[r2SCAN] Ru5NbTa6 (space group Immm): volume-normalised absorption cross-section of a small spherical particle in water over 400–700 nm = 8.5 μm²/μm³, volume-normalised absorption cross-section of a small spherical particle in water over 700–1350 nm = 4.0 μm²/μm³
[r2SCAN] InPd12La4 (space group Im-3m): volume-normalised absorption cross-section of a small spherical particle in water over 400–700 nm = 12 μm²/μm³, volume-normalised absorption cross-section of a small spherical particle in water over 700–1350 nm = 6.2 μm²/μm³
[r2SCAN] NbTaC (space group C2/m): volume-normalised absorption cross-section of a small spherical particle in water over 400–700 nm = 12 μm²/μm³, volume-normalised absorption cross-section of a small spherical particle in water over 700–1350 nm = 4.9 μm²/μm³
[r2SCAN] Cu5Pd6Ge (space group Cmmm): volume-normalised absorption cross-section of a small spherical particle in water over 400–700 nm = 20 μm²/μm³, volume-normalised absorption cross-section of a small spherical particle in water over 700–1350 nm = 4.5 μm²/μm³
[r2SCAN] Ga4AuPt2 (space group C2/m): volume-normalised absorption cross-section of a small spherical particle in water over 400–700 nm = 18 μm²/μm³, volume-normalised absorption cross-section of a small spherical particle in water over 700–1350 nm = 5.1 μm²/μm³
[r2SCAN] Ta2Fe3Al (space group P63/mmc): volume-normalised absorption cross-section of a small spherical particle in water over 400–700 nm = 13 μm²/μm³, volume-normalised absorption cross-section of a small spherical particle in water over 700–1350 nm = 3.8 μm²/μm³
[r2SCAN] InZn8Cu4 (space group I4/mmm): volume-normalised absorption cross-section of a small spherical particle in water over 400–700 nm = 8.4 μm²/μm³, volume-normalised absorption cross-section of a small spherical particle in water over 700–1350 nm = 1.6 μm²/μm³
[r2SCAN] GaCuPt6 (space group P4/mmm): volume-normalised absorption cross-section of a small spherical particle in water over 400–700 nm = 14 μm²/μm³, volume-normalised absorption cross-section of a small spherical particle in water over 700–1350 nm = 3.9 μm²/μm³